Simulation summary

Within PET-OMat-S (machine-learned potential), MgZr₃Zn₂NiAl₂ (space group Amm2) is found to have a Voigt–Reuss–Hill shear modulus of 53.85 GPa, a polycrystalline Young's modulus (Hill) of 137.2 GPa, a ν (Hill average) of 0.275, a speed of sound (longitudinal, polycrystalline) of 5.515 km/s, a transverse acoustic velocity vT in polycrystalline form of 3.075 km/s and an elastic Debye temperature θD of 392.3 K.

Within GGA-PBEsol, Rb₃VO₄ (space group P-43m) is found to have a Voigt–Reuss–Hill shear modulus of 7.71 GPa, a polycrystalline Young's modulus (Hill) of 21.53 GPa, a c11 of 53.37 GPa, a c12 of 25.34 GPa and a c44 of 5.05 GPa.

Within MACE-MPA-0 (machine-learned potential), Ag₈CuNi (space group Cmmm) is found to have a Voigt–Reuss–Hill shear modulus of 29.21 GPa, a polycrystalline Young's modulus (Hill) of 79.11 GPa, a highest Γ-point phonon frequency of the simulation cell of 174.6 1/cm, a mixing enthalpy with respect to I4/mmm Ag₄Cu and I4/mmm Ag₄Ni of -2.078 meV/atom, a ν (Hill average) of 0.354 and a speed of sound (longitudinal, polycrystalline) of 3.635 km/s.

Within r2SCAN+D3(BJ), Sr₂KTl₃O₄ (space group Cm) is found to have a Voigt–Reuss–Hill shear modulus of 17.85 GPa, a polycrystalline Young's modulus (Hill) of 46.25 GPa, a highest Γ-point phonon frequency of the simulation cell of 435.8 1/cm, a mixing enthalpy with respect to R-3m SrTl₂O₂ and R-3m SrK₂O₂ of -76.00 meV/atom, a ν (Hill average) of 0.296 and a speed of sound (longitudinal, polycrystalline) of 2.927 km/s.

Al₂Si₂O₇ (space group C2/m) was studied in MACE-MPA-0 (machine-learned potential), where its Voigt–Reuss–Hill shear modulus equals 61.88 GPa, its polycrystalline Young's modulus (Hill) equals 165.7 GPa, its highest Γ-point phonon frequency of the simulation cell equals 1221 1/cm, its ν (Hill average) equals 0.339, its speed of sound (longitudinal, polycrystalline) equals 8.740 km/s and its transverse acoustic velocity vT in polycrystalline form equals 4.314 km/s.

Cd₂Hg₂ZnSe₅ (space group Cm) was studied in Stillinger-Weber (force field), where its Voigt–Reuss–Hill shear modulus equals 25.24 GPa, its polycrystalline Young's modulus (Hill) equals 65.71 GPa, its ν (Hill average) equals 0.302, its speed of sound (longitudinal, polycrystalline) equals 3.634 km/s, its transverse acoustic velocity vT in polycrystalline form equals 1.937 km/s and its elastic Debye temperature θD equals 215.2 K.

Within GGA-PBEsol, Ag₂HgSnS₂Te₂ (space group C2) is found to have a Voigt–Reuss–Hill shear modulus of 13.93 GPa, a polycrystalline Young's modulus (Hill) of 38.15 GPa, a highest Γ-point phonon frequency of the simulation cell of 308.6 1/cm, a ν (Hill average) of 0.369, a speed of sound (longitudinal, polycrystalline) of 3.250 km/s and a transverse acoustic velocity vT in polycrystalline form of 1.481 km/s.

TiMoSiGe (space group Pmm2) was studied in PET-OMAD-S (machine-learned potential), where its Voigt–Reuss–Hill shear modulus equals 62.01 GPa, its polycrystalline Young's modulus (Hill) equals 162.6 GPa, its ν (Hill average) equals 0.311, its speed of sound (longitudinal, polycrystalline) equals 5.814 km/s, its transverse acoustic velocity vT in polycrystalline form equals 3.043 km/s and its elastic Debye temperature θD equals 409.5 K.

Within MACE-MPA-0 (machine-learned potential), ScHOSe (space group P2₁/m) is found to have a Voigt–Reuss–Hill shear modulus of 31.97 GPa, a polycrystalline Young's modulus (Hill) of 82.89 GPa, a ν (Hill average) of 0.296, a speed of sound (longitudinal, polycrystalline) of 5.238 km/s, a transverse acoustic velocity vT in polycrystalline form of 2.818 km/s and an elastic Debye temperature θD of 383.9 K.

Within PET-OMAD-S (machine-learned potential), CaLaS₂ (space group P4/mmm) is found to have a Voigt–Reuss–Hill shear modulus of 37.89 GPa, a polycrystalline Young's modulus (Hill) of 96.12 GPa, a c11 of 118.1 GPa, a c12 of 72.30 GPa, a c13 of 19.65 GPa and a c33 of 163.2 GPa.

K₂ScSbTe₃S (space group Pm) was studied in SevenNet-0+D3(BJ) (machine-learned potential), where its Voigt–Reuss–Hill shear modulus equals 12.26 GPa, its polycrystalline Young's modulus (Hill) equals 32.15 GPa, its highest Γ-point phonon frequency of the simulation cell equals 220.9 1/cm, its mixing enthalpy with respect to P2/m K₂ScSbTe₄ and P2/m K₂ScSbS₄ equals 23.75 meV/atom, its ν (Hill average) equals 0.311 and its speed of sound (longitudinal, polycrystalline) equals 3.179 km/s.

LaZr₃N₄ (space group Pm-3m) was studied in PET-OMAD-S (machine-learned potential), where its Voigt–Reuss–Hill shear modulus equals 98.58 GPa, its polycrystalline Young's modulus (Hill) equals 253.9 GPa, its c11 equals 398.7 GPa, its c12 equals 100.1 GPa, its c44 equals 74.21 GPa and its ν (Hill average) equals 0.288.

Within MACE-MPA-0 (machine-learned potential), LiMg₃Ge₈ (space group R-3m) is found to have a Voigt–Reuss–Hill shear modulus of 21.69 GPa, a polycrystalline Young's modulus (Hill) of 56.94 GPa, a c11 of 84.93 GPa, a c12 of 32.22 GPa, a c13 of 36.53 GPa and a c33 of 75.01 GPa.

Cd₂Mg₃ZnO₆ (space group P1) was studied in GGA-PBEsol, where its Voigt–Reuss–Hill shear modulus equals 33.70 GPa, its polycrystalline Young's modulus (Hill) equals 92.26 GPa, its ν (Hill average) equals 0.369, its speed of sound (longitudinal, polycrystalline) equals 5.784 km/s and its transverse acoustic velocity vT in polycrystalline form equals 2.637 km/s.

Within MACE-MPA-0+D3(BJ) (machine-learned potential), Sn₃SSe₅ (space group R3) is found to have a Voigt–Reuss–Hill shear modulus of 17.65 GPa, a polycrystalline Young's modulus (Hill) of 43.85 GPa, a c11 of 97.57 GPa, a c12 of 32.55 GPa, a c13 of 8.88 GPa and a c33 of 24.51 GPa.

YPt₂Cu (space group P4/mmm) was studied in PET-OMat-S (machine-learned potential), where its Voigt–Reuss–Hill shear modulus equals 54.83 GPa, its polycrystalline Young's modulus (Hill) equals 146.2 GPa, its c11 equals 199.2 GPa, its c12 equals 114.1 GPa, its c13 equals 115.4 GPa and its c33 equals 226.4 GPa.

Within PET-OMAD-S (machine-learned potential), half-Heusler LuNiSb (space group F-43m) (at 8 GPa) is found to have a Voigt–Reuss–Hill shear modulus of 64.98 GPa, a polycrystalline Young's modulus (Hill) of 168.7 GPa, a c11 of 260.6 GPa, a c12 of 78.15 GPa, a c44 of 51.64 GPa and a ν (Hill average) of 0.298.

Within PET-OMat-S (machine-learned potential), TaPd₂Cu (space group I4/mmm) is found to have a Voigt–Reuss–Hill shear modulus of 76.06 GPa, a polycrystalline Young's modulus (Hill) of 204.0 GPa, a c11 of 257.8 GPa, a c12 of 204.6 GPa, a c13 of 168.7 GPa and a c33 of 326.9 GPa.

L21 ZrCu₂In (P = 2 GPa) was studied in PET-OMAD-S (machine-learned potential), where its Voigt–Reuss–Hill shear modulus equals 49.72 GPa, its polycrystalline Young's modulus (Hill) equals 132.2 GPa, its c11 equals 168.6 GPa, its c12 equals 109.1 GPa, its c44 equals 70.17 GPa and its ν (Hill average) equals 0.329.

Within PET-MAD-S 1.6 (machine-learned potential), InGa₃N₂As₂ (space group R3m) is found to have a Voigt–Reuss–Hill shear modulus of 34.15 GPa, a polycrystalline Young's modulus (Hill) of 90.68 GPa, a c11 of 118.5 GPa, a c12 of 57.10 GPa, a c13 of 67.23 GPa and a c33 of 195.1 GPa.

CuCoP (space group P4/nmm) was studied in PET-OMat-S (machine-learned potential) (remark: doubtful: the cell is unstable against strain in DFT), where its Voigt–Reuss–Hill shear modulus equals 29.45 GPa, its polycrystalline Young's modulus (Hill) equals 83.13 GPa, its c11 equals 223.0 GPa, its c12 equals 98.41 GPa, its c13 equals 119.5 GPa and its c33 equals 306.7 GPa.

Ta₄AsP₇ (space group P1) was studied in MACE-MPA-0 (machine-learned potential), where its Voigt–Reuss–Hill shear modulus equals 75.20 GPa, its polycrystalline Young's modulus (Hill) equals 193.9 GPa, its highest Γ-point phonon frequency of the simulation cell equals 356.8 1/cm, its mixing enthalpy with respect to C2/m TaP₂ and C2/m TaAs₂ equals 1.119 meV/atom, its ν (Hill average) equals 0.290 and its speed of sound (longitudinal, polycrystalline) equals 5.419 km/s.

Within GGA-PBEsol, Al₃NPAs (space group Imm2) is found to have a Voigt–Reuss–Hill shear modulus of 50.52 GPa, a polycrystalline Young's modulus (Hill) of 130.0 GPa, a ν (Hill average) of 0.287, a HV (empirical estimate) of 7.628 GPa and a speed of sound (longitudinal, polycrystalline) of 7.194 km/s.

Ca₃STe₂ (space group I4/mmm) was studied in PET-MAD-S 1.6 (machine-learned potential), where its Voigt–Reuss–Hill shear modulus equals 29.70 GPa, its polycrystalline Young's modulus (Hill) equals 72.31 GPa, its c11 equals 79.77 GPa, its c12 equals 30.11 GPa, its c13 equals 16.76 GPa and its c33 equals 97.17 GPa.

ZrMnZn₄ (space group F-43m) was studied in MACE-MPA-0 (machine-learned potential), where its Voigt–Reuss–Hill shear modulus equals 39.68 GPa, its polycrystalline Young's modulus (Hill) equals 102.4 GPa, its c11 equals 128.7 GPa, its c12 equals 57.63 GPa, its c44 equals 42.72 GPa and its ν (Hill average) equals 0.290.

Within PET-OMat-S (machine-learned potential), NbRu₇ (space group Cmm2) is found to have a Voigt–Reuss–Hill shear modulus of 134.8 GPa, a polycrystalline Young's modulus (Hill) of 345.1 GPa, a ν (Hill average) of 0.280, a speed of sound (longitudinal, polycrystalline) of 6.164 km/s, a transverse acoustic velocity vT in polycrystalline form of 3.406 km/s and an elastic Debye temperature θD of 465.5 K.

Pb₃Sb₂S₄Te₂ (space group R-3m) was studied in LDA, where its Voigt–Reuss–Hill shear modulus equals 29.15 GPa, its polycrystalline Young's modulus (Hill) equals 72.94 GPa, its c11 equals 100.6 GPa, its c12 equals 27.65 GPa, its c13 equals 32.96 GPa and its c33 equals 61.17 GPa.

Within GGA-PBEsol, Ca₄BiTe₂Cl (space group I4/mmm) is found to have a Voigt–Reuss–Hill shear modulus of 22.44 GPa, a polycrystalline Young's modulus (Hill) of 55.76 GPa, a c11 of 89.29 GPa, a c12 of 12.88 GPa and a c13 of 13.78 GPa.

Within SevenNet-0 (machine-learned potential), Ti₃V₃MoW₂Co₃ (space group Imm2) is found to have a Voigt–Reuss–Hill shear modulus of 33.42 GPa, a polycrystalline Young's modulus (Hill) of 95.21 GPa, a highest Γ-point phonon frequency of the simulation cell of 264.7 1/cm, a mixing enthalpy with respect to F-43m TiVMoCo and F-43m TiVWCo of -3.029 meV/atom, a ν (Hill average) of 0.424 and a speed of sound (longitudinal, polycrystalline) of 5.227 km/s.

ZrPdSi (space group Pnma) was studied in r²SCAN, where its Voigt–Reuss–Hill shear modulus equals 97.95 GPa, its polycrystalline Young's modulus (Hill) equals 246.9 GPa, its ν (Hill average) equals 0.260, its speed of sound (longitudinal, polycrystalline) equals 6.305 km/s, its transverse acoustic velocity vT in polycrystalline form equals 3.589 km/s and its elastic Debye temperature θD equals 467.2 K.

Within SevenNet-l3i5 (machine-learned potential), Sn₂SiGe₃ (space group Imm2) is found to have a Voigt–Reuss–Hill shear modulus of 18.82 GPa, a polycrystalline Young's modulus (Hill) of 50.95 GPa, a ν (Hill average) of 0.354, a HV (empirical estimate) of 2.841 GPa, a speed of sound (longitudinal, polycrystalline) of 4.077 km/s and a transverse acoustic velocity vT in polycrystalline form of 1.939 km/s.

Ti₂NiPd₅ (space group I4/mmm) was studied in EAM (force field), where its Voigt–Reuss–Hill shear modulus equals 37.76 GPa, its polycrystalline Young's modulus (Hill) equals 103.9 GPa, its highest Γ-point phonon frequency of the simulation cell equals 270.2 1/cm, its mixing enthalpy with respect to Pm-3m TiNi₃ and Pm-3m TiPd₃ equals 20.80 meV/atom, its ν (Hill average) equals 0.376 and its speed of sound (longitudinal, polycrystalline) equals 4.511 km/s.